According to r2SCAN, a Te<sub>i</sub> center in Cd1 Te1 (defect charge of +2) (remark: metastable, as the same atoms form a lower defect) has a Bader effective charge of an individual Te atom at a distance of 0.0 Å from the defect center of 0.00 e, a Bader effective charge of an individual Te atom at a distance of 2.8 Å from the defect center of -0.41 e, a 2-atom average of the Te net atomic charge (Bader) at 3.0 Å from the defect center of -0.48 e, a Bader effective charge of an individual Cd atom at a distance of 3.1 Å from the defect center of 0.59 e, a Bader effective charge of an individual Cd atom at a distance of 3.2 Å from the defect center of 0.58 e and a Bader effective charge of an individual Cd atom at a distance of 3.3 Å from the defect center of 0.60 e.